Compound; Space group; Method; Remark; max. atomic spin moment ms [μB]
trigonal O14 Ru3 Sr6; P3, no. 143; DFT-HSE06; not the ground state; 2.115